r²SCAN run on tetragonal Hg2Rh (P4/mmm, no. 123) finished: percent change of axes for 1 percent of volume (a) = 0.38, percent change of axes for 1 percent of volume (c) = 0.24